Calculations on gaseous Ni(acac)2 (name: bis(acetylacetonato)nickel) with G0W0@ωB97X-D3(BJ)//ωB97X-D3(BJ) (remark: not checked against measurements; a ground state's spin is unsure; spin-contaminated) yield a binding energy of occupied level 19, counted from the highest, with levels of like energy grouped of 14.3 eV, a binding energy of occupied level 20, counted from the highest, with levels of like energy grouped of 14.6 eV, a binding energy of occupied level 21, counted from the highest, with levels of like energy grouped of 14.9 eV, a binding energy of occupied level 22, counted from the highest, with levels of like energy grouped of 15.0 eV, a binding energy of occupied level 23, counted from the highest, with levels of like energy grouped of 15.2 eV and a binding energy of occupied level 24, counted from the highest, with levels of like energy grouped of 16.0 eV.

Calculations on the reaction AlCl3(g) → AlCl2* + Cl* (dissociative adsorption; AlCl2 goes to the C atom and Cl to the Si atom) at two bonded surface atoms (bare Si and bare C) on otherwise H-covered 4H-SiC(11-20) (1.07 nm² cell) with rev-vdW-DF2//r²SCAN+rVV10 (remark: r2SCAN+rVV10 missed its lab check on barriers; a higher saddle may lie on the way; the saddle covers only a later part of the step) yield an Ea from the initial state of the path of -0.01 eV and a ΔE‡ relative to separated reactants of -2.77 eV.

With harmonic transition-state theory on rev-vdW-DF2, we obtain for the reaction Cu(P(CH3)3)(acac)* → Cu(CH3C(O)CHC(CH2)O)(P(CH3)3)* + H* on Al-terminated θ-CuAl2(001) precovered with 1.6 acac per nm² (1.83 nm² cell, acac: acetylacetonate) (remark: this method missed its lab check on clean surfaces' barriers; the surface itself rearranges; an adsorbed state may be short-lived; it may split as it lands; may be too fast, as any rise to the separated fragments isn't counted) a log₁₀ of the forward rate constant kf (s⁻¹) at 200 °C of -3.0, a log₁₀ of the forward rate constant kf (s⁻¹) at 300 °C of -0.2 and a log₁₀ of the forward rate constant kf (s⁻¹) at 400 °C of 1.8.

Calculations on the reaction AsH3(g) + Cl* → AsH2* + HCl(g) (exchange with a surface group; the molecule's H atom bonds to the surface group's Cl atom, and the rest of the molecule stays on the surface) at a surface Ga atom on otherwise bare GaSb(110) (neighbouring Sb atom carrying H, lateral cell area 1.58 nm²) with r²SCAN+rVV10 (remark: not checked against measurements) yield a ΔE_ads before reaction (negative if bound) of -0.80 eV, a reaction energy ΔE, separated reactants → separated products of 0.55 eV, an energy change from separated reactants to products still adsorbed on the surface of -0.01 eV and a desorption energy of the gaseous product of 0.56 eV.

With B3LYP-D4/C-PCM with no outer waters, we obtain for the monocation [Ni(C₂H₂N₃)(C₂H₃N₃)(H₂O)₄]⁺ in water solution (octahedral, triplet, ligand bound by 2 ring N, protonated at ring N; ligand, in any protonation state: 1,2,4-triazole) a shortest bond length from Ni to the ligand's ring N of 2.030 Å, a longest bond length from Ni to the ligand's ring N of 2.057 Å, a r_min(Ni–O_water) of 2.126 Å and a longest Ni–OH2 bond length of 2.136 Å.

Calculations on a surface Ni atom (bonded to 9 Ni, and to N of the adsorbate; 0.1 Å above the adsorbate-free surface's top heavy atom; one of 2 alike) beside the adsorbed product of the step N2H4 → NHNH2* + H* (N2H4 dissociates at a bond to H) on adsorbate-free Ni (111) facet (θ = 1.20 nm⁻²) with r²SCAN ΔSCF on r²SCAN+rVV10 geometries (remark: its calibration, in a metal, may not carry over; the product may have lower forms; about the mean of a spin-split line) yield a Ni 2p3/2 BE (vs. EF, one-point calibration to experiment) of 852.17 eV.

With DFT-r2SCAN, we obtain for an O atom (bonded to 3 In and 1 Zn; 3.11 Å from the defect) at interstitial H (charge -1; as H on metal; nearest metals In at 1.9 Å, In at 2.0 Å, In at 2.6 Å, In at 3.2 Å and In at 3.5 Å) in a-InZnO (In:Zn = 1:1) (remark: such values missed their lab check; a learned potential made the glass; usually not the lowest form at this charge) a ¹⁷O C_Q of -2.88 MHz and a quadrupolar asymmetry parameter ηQ of 0.55.

Calculations on the nitrogen dangling bond with two Si back-bond neighbors near the interface between nitrided SiO₂ and Si(110) (0.3 Å into the amorphous SiO2 from interface 2, total charge 0, reaction: N-H → bare N + H on a nearby anion) with DFT-r2SCAN (remark: one path at one site in one model; the end is hardly a minimum; not checked against measurements) yield an Ea,rev of 0.03 eV and a ΔE_rxn of 2.26 eV.

Calculations on Si(CH₃)(OH)₂–OSiH₃ + H₃PO₄ (aqueous Si–O cleavage, low-k organosilicate cluster model) (1 extra explicit H2O, 1 M etchant, associative mechanism) with ωB97M-V/SMD//B3LYP-D4 (remark: this method missed its lab check) yield a ΔGRC relative to isolated reactants (T = 25 °C) of 13.7 kJ mol⁻¹, a free energy of TS1 (Si–O formation with H transfer) relative to the isolated reactants at 25 °C of 90.6 kJ mol⁻¹, a free energy of the adduct intermediate relative to the isolated reactants at 25 °C of 59.3 kJ mol⁻¹, a ΔG_TS2 relative to the free reactants (Si-O breaking, T = 25 °C) of 62.7 kJ mol⁻¹ and a ΔG of the product complex vs. separated reactants (25 °C) of 19.1 kJ mol⁻¹.

With r²SCAN ΔSCF on r²SCAN+rVV10 geometries, we obtain for a C atom (in C2H5; bonded to 2 H and C, and to 3 Cu of the surface) of the adsorbed product of the step ZnEt* → Zn* + Et* (earlier: ZnEt2 dissociates at its bond to Et) on adsorbate-free Cu (111) facet (θ = 1.14 nm⁻²) (remark: its lab check passed, but had no case like this; the product may have lower forms) a C 1s BE (vs. EF, one-point calibration to experiment) of 283.69 eV.

Calculations on the reaction Si-H* + Si2Cl6 → Si-Si(SiCl3)Cl2* + HCl (ligand exchange on a hydrogen-ended surface; SiCl3 = trichlorosilyl) on (2×1)-reconstructed Si₀.₅Ge₀.₅(100) surface with each dimer atom capped by a single hydrogen atom (in-plane supercell area 1.22 nm²) with transition-state theory on ωB97M-V//r²SCAN+rVV10 (remark: not checked against measurements; one random arrangement of the alloy) yield a log10 of the gas-surface reaction rate in s⁻¹ per free site at a reactant gas pressure of 1 Torr and 100 °C of -18.3, a log10 of the gas-surface reaction rate in s⁻¹ per free site at a reactant gas pressure of 1 Torr and 200 °C of -14.3, a log10 of the gas-surface reaction rate in s⁻¹ per free site at a reactant gas pressure of 1 Torr and 300 °C of -11.6, a log10 of the gas-surface reaction rate in s⁻¹ per free site at a reactant gas pressure of 1 Torr and 400 °C of -9.7, a log10 of the rate coefficient in s⁻¹ for crossing the barrier out of the adsorbed state at 100 °C of -13.9 and a log10 of the rate coefficient in s⁻¹ for crossing the barrier out of the adsorbed state at 200 °C of -8.2.

Calculations on the tetragonal MoSi₂(110) surface (Mo/Si-terminated) containing one S-on-Si point defect at a depth of 4.5 Å with r²SCAN+rVV10 on rescaled rev-vdW-DF2 geometries (remark: the same calculation in rev-vdW-DF2 missed its lab check on pure metals) yield an E_f(S_Si) referenced to H₂S(g) − H₂(g) and solid Si of 1.35 eV.

With rev-vdW-DF2//r²SCAN+rVV10, we obtain for the reaction Ga(dmae)* + 2 F* → Ga vacancy + GaF2(dmae)(g) (dmae = 2-dimethylaminoethoxide) at a top Ga atom (originally bonded to 5 F) on GaF₃(011̄2) at its fivefold site (2.01 nm² slab cell) (remark: not checked against measurements) an energy change on desorption of the etch product of 4.10 eV.

Calculations on the reaction NH3(g) + CH3* → NH2* + CH4(g) (exchange with a surface group; the molecule's H atom bonds to the surface group's C atom, and the rest of the molecule stays on the surface) at a surface In atom next to N on otherwise bare GaN(101̄0) (neighbouring N atom carrying H, lateral cell area 1.32 nm²) with transition-state theory on HSE06-D3(BJ)//r²SCAN+rVV10 (remark: not checked against measurements) yield a log10 of the gas-surface reaction rate in s⁻¹ per free site at a reactant gas pressure of 1 Torr and 700 °C of 1.2, a log10 of the gas-surface reaction rate in s⁻¹ per free site at a reactant gas pressure of 1 Torr and 900 °C of 1.3, a log10 of the gas-surface reaction rate in s⁻¹ per free site at a reactant gas pressure of 1 Torr and 1100 °C of 1.4, a log10 of the rate coefficient in s⁻¹ for crossing the barrier out of the adsorbed state at 700 °C of 5.0, a log10 of the rate coefficient in s⁻¹ for crossing the barrier out of the adsorbed state at 900 °C of 6.4 and a log10 of the rate coefficient in s⁻¹ for crossing the barrier out of the adsorbed state at 1100 °C of 7.4.

With DFT-r2SCAN, we obtain for an additional rhodium atom in the amorphous GeO₂ matrix (charge +1, Fermi level at the gap centre, ⟨lowest-energy site⟩ averaged over the simulation cells) (remark: not checked against measurements; a learned potential made the glass) a formation energy in the Rh-rich limit (bulk Rh reference) of 1.70 eV and an E_sol (ref. free Rh atom) of -3.71 eV.

With binary-encounter-Bethe (BEB) theory on G0W0 levels//ωB97X-D3(BJ), we obtain for gaseous Mo(NH2)4 (name: tetraamidomolybdenum) (remark: not checked against measurements) a Maxwell-averaged electron ionisation rate coefficient ⟨σv⟩ at Te = 2 eV of 2e-15 m³/s, a Maxwell-averaged electron ionisation rate coefficient ⟨σv⟩ at Te = 3 eV of 9.4e-15 m³/s, a Maxwell-averaged electron ionisation rate coefficient ⟨σv⟩ at Te = 5 eV of 4.1e-14 m³/s and a Maxwell-averaged electron ionisation rate coefficient ⟨σv⟩ at Te = 10 eV of 1.6e-13 m³/s.

Calculations on the reaction CH2OH* → CH2* + OH* on Rh(100) with r²SCAN+rVV10//rev-vdW-DF2 (remark: the same calculation in rev-vdW-DF2 missed its lab check) yield an activation barrier relative to the adsorbed reactant of 0.53 eV.

With RPBE at r²SCAN's lattice, we obtain for B on Si's site next to P on Si's site in HfSiO4 (space group I41/amd) (charge 0, Cs symmetry) an average distance between the defect P atom and 4 neighboring O atoms of 1.549 Å and an average distance between the defect B atom and 4 neighboring O atoms of 1.510 Å.

Calculations on iodine substituting for selenium (I_{Se}) in zinc-blende ZnSe with DD-RSH-CAM yield a closest iodine–zinc distance, charge state +1 of 2.74 Å and a displacement of I from the lattice site in charge state +1 of 0.00 Å.

Calculations on nitrogen substituting for oxygen in amorphous gallium zinc oxide with Ga:Zn = 1:1 (at the oxygen site bound to gallium at 1.85 and 1.89 Å and to zinc at 1.97 Å before defect formation) with DFT-HSE06 (remark: a learned potential made the glass; not checked against measurements, and a related check on crystals missed; a single hole may be bound too weakly; one site in one model; includes a lasting rearrangement of the glass) yield an E_CBM - E(0/-) of 1.62 eV and an E(0/-) - E_VBM of 1.21 eV.

Calculations on Br migration by the interstitial mechanism in RhAl (space group Pm-3m) (under 1 bar each of HBr and H2, as if the solution stayed dilute and no compound formed) with PBEsol + harmonic transition-state theory on rescaled r²SCAN geometries and vibrations (remark: not checked against measurements; the small cell strains the interstitial, raising its energy; the small cell strains the saddle, raising its energy) yield a log₁₀[Φ/(atoms m⁻¹ s⁻¹)] at 100 °C of -118.0, a log₁₀[Φ/(atoms m⁻¹ s⁻¹)] at 400 °C of -57.9 and a log₁₀[Φ/(atoms m⁻¹ s⁻¹)] at 800 °C of -29.9.

Calculations on a C atom (in a molecule with no bond to the surface; bonded to H and 2 C; one of 5 alike) of intact adsorbed benzaldehyde on Ru(0001), with a full layer of H in fcc hollows (coverage 0.99 per nm²) with r²SCAN ΔSCF on r²SCAN+rVV10 geometries (remark: its lab check passed, but had no case like this; a charge-transfer final state, so the main line may lie higher) yield a C 1s BE (vs. EF, one-point calibration to experiment) of 284.06 eV.

Calculations on the reaction AlH3(N(CH3)3)* → AlH3* + N(CH3)3* on Al/Sc-terminated Al3Sc(111) precovered with 2.5 (MeCp) per nm² (2.03 nm² cell) with harmonic transition-state theory on RPBE//rev-vdW-DF2 (remark: the surface itself rearranges; the layer rearranges into a higher form than its reference, and a lower one may exist; it may split as it lands; may include a further rebuilding of the surface; may be too fast, as any rise to the separated fragments isn't counted; the reactant is unbound in this method, so this means little) yield a log₁₀ of the forward rate constant kf (s⁻¹) at 200 °C of 8.9, a log₁₀ of the forward rate constant kf (s⁻¹) at 300 °C of 9.5 and a log₁₀ of the forward rate constant kf (s⁻¹) at 400 °C of 9.9.

Calculations on dissolved Pt in ZrSi₂ (space group Cmcm) (chemical potentials bounded by the elemental phases or spontaneous vacancy formation, competing compounds not considered) with RPBE on r²SCAN geometries (remark: the same calculation in r2SCAN missed its lab check) yield an equilibrium activation energy Q for diffusion via Si vacancies in the Zr-rich limit, measured from its lowest-energy site of 1.87 eV and an equilibrium activation energy Q for diffusion via Si vacancies in the Si-rich limit, measured from its lowest-energy site of 2.70 eV.